First-principles data

formula  symmetry  case  theory  remark  result
TiTaNi2Si4  Pmm2  -  HSE12  -  calculated band gap 0.0 eV
ScTaGa (001)  P4/nmm, no. 129  14.9 Å film  BEEF-vdW  -  calculated band gap 0.0 eV
LaY2Sc2  P4/mbm  -  DFT-HSE06  doubtful: it includes the strain energy of another functional's geometry  E_f 0.1 eV/atom
Sc₅Rh₂Au  Fmmm, no. 69  neutral Sc monovacancy (9-fold site), 32-atom cell, from the pure elements  DFT-r2SCAN  -  formation energy 2.2 eV
vacancy-ordered double perovskite Rb₂ZrCl₆ (111)  -  11.7 Å film  DFT-PBEsol  -  E_vac − E_CBM 3.3 eV
RbUCuS₃  Cmcm, no. 63  S-site P (5-fold site), 1 in 18  DFT-PBEsol  -  density of states N(E) averaged over approximately EF ± 0.4 eV 0.935 states/eV per atom; near-EF spin polarization 96.05 %; total magnetization of the cell 11 Bohr magnetons; maximum local spin moment 1.746 Bohr magnetons
In₂PAs (100)  Pmn2₁, no. 31  10.6 Å film  DFT-r2SCAN  -  E_vac − E_CBM 4.0 eV
Nb₅Mo₄Ru (101)  P4/mmm, no. 123  12.5 Å film  GAM  doubtful: it includes the strain energy of another functional's geometry  surface energy γ 3.6 J/m^2
BaRhPdSb₂  -  (100)-oriented slab, about 9 Å thick (on the ordered crystal's own axes), with Ir for the outermost Rh  DFT-HSE06  -  E_vac − EF 3.9 eV
tetragonal BaMoO₄  -  Ba-site Na, 1 in 4  mTASK  -  total magnetization of the cell 1.007 Bohr magnetons; maximum local spin moment 0.143 Bohr magnetons
KBa₂TlI₆  R3, no. 146  Ba-site Na (site 1 of 2), 1 in 8  DFT-PBEsol  -  total magnetization of the cell 1 Bohr magnetons; maximum local spin moment 0.216 Bohr magnetons
RbGeF₂Cl (010)  P2₁/m, no. 11  12.0 Å film  HISS  -  E_vac − E_CBM 1.8 eV
Mg2Sc2Ag3Zn  P-4m2  -  PET-MAD-S 1.6 (machine-learned potential)  -  modulus of rigidity (Hill average) 27.19 GPa; isotropic Young's modulus in the Voigt–Reuss–Hill (VRH) scheme 71.78 GPa; second-order elastic constant C11 114.9 GPa; second-order elastic constant C12 25.70 GPa; second-order elastic constant C13 58.17 GPa; second-order elastic constant C33 84.76 GPa
MgSc₄C₂S (11-20)  P-6m2, no. 187  5.0 Å film  DFT-r2SCAN  -  E_vac − EF 3.1 eV
Ni3Au2CuSn6  P-31m  (11-20) surface, 7.0 Å film  DFT-r2SCAN  -  E_vac − EF 4.2 eV
Ag₃Ni₃TeO₈  C2/m, no. 12  neutral O monovacancy (next to 2 Ni and 1 Te), 30-atom cell  DFT-r2SCAN  doubtful: the average over energy may be far from the value at the Fermi level itself, and can even change the other way  near-EF spin polarization 86.41 %